Simulation summary

| Compound | Symmetry | Case | Method | Remark | Result | experiment |
|---|---|---|---|---|---|---|
| Rb₂CsKAg₄S₄ | C2/m | +2% biaxial strain in the (100) plane | HISS | - | calculated smallest valence-to-conduction band gap at the same k-point 1.840 eV; energy relative to the unstrained structure 6.911 meV per atom; mean biaxial stress (tension positive) 1.939 GPa | - |
| TiNbSi₄C₆ | Pmm2 | - | DFT (LDA) | - | calculated VBM–CBM gap 0.00 eV | - |
| Ba₂ZnSeO₆ | Fm3̄m | - | DFT (r2SCAN) | without LO-TO splitting | ω_max(Γ) 638 cm^-1 | - |
| MgSc₂Au | P4/mmm | - | SCAN+rVV10 | - | D(E) averaged from about 0.2 eV below to about 0.2 eV above EF 0.705 states/eV per atom; Fermi-surface average of vF 3.959 10⁵ m/s | - |
| Ni₂Sn₃ | P6₃/mmc | - | DFT (LDA) | - | D(E) averaged from about 0.2 eV below to about 0.2 eV above EF 0.330 states/eV per atom | - |
| Rh₈CoNi | P2/m | - | AM05 | - | magnetic moment 0.28 Bohr magnetons per atom | - |
| AgPdSn | R3̄m | - | DFT-PBEsol | - | ρ(300 K) 12.9 μΩ cm | - |
| Al₄Sb₃As | R3̄m | at 1.5 GPa | r²SCAN+SOC | - | V/N 21.7 A^3/atom | - |
| Pb₃Sn₂SeTe₄ | R3m | - | DFT-PBEsol | - | elastic stiffness constant C33 68.68 GPa; elastic stiffness constant C44 47.88 GPa; Poisson's ratio νH in the Hill approximation 0.244; longitudinal acoustic velocity (polycrystalline average) 3.357 km s⁻¹; speed of sound (shear waves, polycrystal) 1.954 km s⁻¹; Debye temperature ΘD from the average sound velocity 204.5 K | - |
| CaMnCr₄Se₈ | F4̄3m | -0.5% uniaxial strain along [111] | HLE16 | - | magnetic moment 1.21 Bohr magnetons per atom | - |
| BaPt2P4 | Immm | - | DFT-PBEsol | without LO-TO splitting | ω_max(Γ) 492 cm^-1 | - |
| CuAu-ordered copper indium sulfide | - | +1% biaxial strain in the (001) plane | BEEF-vdW | - | calculated VBM–CBM gap 0.00 eV | unstrained CuInS2 (I-42d): band gap = 1.54 eV (direct) |
| RbVOBr2Cl2 | C2 | - | DFT-PBEsol | doubtful | effective mass of electrons 2.37 m0 | - |
| Ba₂SrH₃O₃Br₃ | R3 | +1% uniaxial strain along [11-20] | optB88-vdW | - | calculated VBM–CBM gap 4.07 eV | - |
| HfS (hafnium monosulfide) | F4̄3m | - | MS1 | - | V/N 22.5 A^3/atom | - |
| In₃Ga₄P₆As | R3m | - | HLE16 | - | effective mass of electrons 0.11 m0 | - |
| NbSiBi | P4/nmm | - | optB88-vdW | - | E_form -0.06 eV per atom | - |
| MgH2CdO2Cl2 | P3m1 | - | DFT (r2SCAN) | without LO-TO splitting | ω_max(Γ) 3740 cm^-1 | - |
| Re₂S₃Te | Pm | - | r²SCAN+D3(BJ) | without LO-TO splitting | ω_max(Γ) 400 cm^-1 | - |
| NiAgAl₂ | R3m | - | PET-OMat-S (machine-learned potential) | - | elastic stiffness constant C44 42.11 GPa; Poisson's ratio νH in the Hill approximation 0.332; longitudinal acoustic velocity (polycrystalline average) 5.061 km s⁻¹; speed of sound (shear waves, polycrystal) 2.537 km s⁻¹; Debye temperature ΘD from the average sound velocity 343.4 K | - |
| NbTiSiGe₃ | C2 | - | DFT (r2SCAN) | - | mean Nb-site bond distance (CN = 14) 2.929 Å | - |
| RbTaO₃ (rubidium tantalate) | Cmmm | - | SevenNet-0+D3(BJ) (machine-learned potential) | - | lowest Γ-point phonon frequency excluding acoustic modes (imaginary reported as negative) 43.48 cm^-1 | - |
| La₂AlSi₂ | Immm | - | OFR2 | - | E_form -0.69 eV per atom | - |
| VCoSi | F-43m | +2.4% biaxial strain in the (001) plane | DFT-PBEsol | without LO-TO splitting | ω_max(Γ) 376 cm^-1 | - |
| Ca₃GeF₂ | Cmcm | - | PBE0 | - | calculated VBM–CBM gap 2.07 eV | - |
| TaTiC₂ | P4/mmm | - | r²SCAN+D3(BJ)-ATM | - | D(E) averaged from about 0.2 eV below to about 0.2 eV above EF 0.280 states/eV per atom; Fermi-surface average of vF 7.296 10⁵ m/s; direction-averaged Drude plasma frequency 6.422 eV; Drude ħω_p (ab-plane component) 6.421 eV; c-axis Drude plasma frequency 6.422 eV; ρ0λ averaged over transport directions 9.472 10⁻¹⁶ Ω m² | - |
| Au₃CuAg₂ | C2/m | - | DFT-PBEsol | - | V/N 16.0 A^3/atom | - |
| Y2IrCuC | P4/mmm | - | DFT-PBEsol | without LO-TO splitting | ω_max(Γ) 881 cm^-1 | - |
| BaY | Pmmn | - | hybrid DFT (HSE06) | - | calculated VBM–CBM gap 0.00 eV | - |
| Sr2CdH6 | Fm-3m | - | DFT (LDA) | - | elastic stiffness constant C44 35.90 GPa; Poisson's ratio νH in the Hill approximation 0.220; longitudinal acoustic velocity (polycrystalline average) 4.536 km s⁻¹; speed of sound (shear waves, polycrystal) 2.717 km s⁻¹; Debye temperature ΘD from the average sound velocity 391.9 K | - |
| ZrAuCuAl | F4̄3m | on the lattice of ZrNiCuAl | SOGGA11 | without LO-TO splitting | ω_max(Γ) 260 cm^-1 | - |
| Hg₃ZnSe₃Te | Pm | - | DFT (r2SCAN) | - | lowest Γ-point phonon frequency excluding acoustic modes (imaginary reported as negative) 16.47 cm^-1 | - |